Computed values

Formula & Symmetry & System & experiment & Method & Result \\
\hline
trigonal YGa3Te6 & P-31c, trigonal & (11-21) surface plane & - & r²SCAN+rVV10 & surface energy 0.40 J m-2 \\
GeO2 & Pbcn & - & GeO2 (phase not stated): density 4.28 g/cm³, cohesive energy 340.9 kcal/mol (atomization energy per formula unit) & DFT-r2SCAN & ρ 6.26 g/cm3; energy above the lowest-energy combination of other phases 26 meV per atom; cohesive energy per atom 4.94 eV/atom \\
rhombohedral LiNdS2 & R-3m, rhombohedral & - & - & r²SCAN+rVV10 & B0 49 GPa \\
Heusler Ru2NbGa & Fm-3m & - & - & DFT-r2SCAN & ρ 10.38 g/cm3; energy above the lowest-energy combination of other phases -202 meV per atom; cohesive energy per atom 6.05 eV/atom; total DOS at the Fermi energy 0.04 per eV per atom \\
AuTi6O12Cl & C2/c & - & - & DFT-HSE06 & theoretical Eg 3.20 eV \\
Ba6SrCuSn8O24 & Cm & - & - & r²SCANh & theoretical Eg 2.30 eV \\
Al2WO6 & P42/mnm & - & - & r²SCAN+U & B0 242 GPa \\
monoclinic Na2InGaSe4 & P2/m, monoclinic & - & - & DFT-HSE06 & heat of formation -0.92 eV/atom \\